Calculated properties

| Crystal | Symmetry | System | Theory | Remark | Result |
|---|---|---|---|---|---|
| CuAu-I ordered InGaAs2 | P-4m2 | Be on Ga's site next to interstitial H, In and Ga in alternate (001) planes (the real alloy is mostly random), charge 0, Cs symmetry, local vibrational mode: the 3rd highest of 6 | r2SCAN | the cell may be too small; less sure, as it changed much with one k-point | harmonic frequency shift on replacing the defect's hydrogen with deuterium -2.9 cm⁻¹; harmonic H/D frequency ratio with the defect's H replaced by D 1.006 |
| 4H-carborundum | - | (Cl_C–P_Si) defect complex, 4H polytype, charge +1, Cs symmetry, local vibrational mode: the 2nd highest of 3, mostly of atoms other than the defect's P, in a phonon gap | r2SCAN | its lab check passed, but had no case like this | Δν_harm (¹²C→¹³C, one C at 1.81 Å from defect P) -17.3 cm⁻¹ |
| cubic yttrium(III) oxide | - | (Hf_Y–H_i) defect complex, charge -1, C1 symmetry, local vibrational mode: the 3rd highest of 3 | r2SCAN | - | harmonic frequency shift on replacing the defect's hydrogen with deuterium -245.5 cm⁻¹; harmonic H/D frequency ratio with the defect's H replaced by D 1.354 |
| hexagonal lanthanum(III) oxide | P-3m1 | (N_O–Si_La) defect complex, charge 0, at a 4-fold site of O, C1 but nearly Cs symmetry, local vibrational mode: the 4th highest of 5, mainly a stretch of O-Si | r2SCAN | its lab check passed, but had no case like this | isotopic shift Δν in the harmonic approximation (³⁰Si relative to ²⁸Si at the Si atom of the defect) -9.8 cm⁻¹; harmonic ¹⁴N → ¹⁵N isotope shift for the defect N atom -0.6 cm⁻¹; change in harmonic vibrational frequency on ¹⁸O labelling of one ¹⁶O lying 1.70 Å from the Si of the defect -18.5 cm⁻¹ |
| wurtzite gallium mononitride | P63mc | (S_N–Zn_Ga) defect complex, charge 0, Cs symmetry, local vibrational mode: the 3rd highest of 3, in a phonon gap | r2SCAN | its lab check passed, but had no case like this | harmonic frequency shift Δω for ³⁴S relative to ³²S at the defect's sulfur site -8.2 cm⁻¹ |
| α-quartz germanium oxide | - | (Si_Ge–Si_Ge) defect complex, charge 0, C1 symmetry, local vibrational mode: the 15th highest of 16, in a phonon gap | r2SCAN | its lab check passed, but had no case like this | vibrational isotope shift Δν in the harmonic approximation with both Si atoms of the complex changed from ²⁸Si to ³⁰Si -1.9 cm⁻¹ |
| wurtzite aluminium nitride | - | (C_N–Y_Al) defect complex, charge +3, C1 symmetry, local vibrational mode: the only one, mainly a stretch of N-C | r2SCAN | the structure may be metastable in r2SCAN | harmonic isotope shift ν(¹³C) − ν(¹²C) for substitution of the defect C atom -24.9 cm⁻¹; isotopic shift in harmonic frequency on replacing ¹⁴N with ¹⁵N at a site 1.40 Å from the defect's C -14.5 cm⁻¹ |
| MgO (magnesium monoxide) | Fm-3m | (F_O–H_i) defect complex, charge 0, C3v symmetry, local vibrational mode: the 2nd highest of 2 | r2SCAN | - | harmonic frequency shift on replacing the defect's hydrogen with deuterium -380.3 cm⁻¹; harmonic H/D frequency ratio with the defect's H replaced by D 1.378 |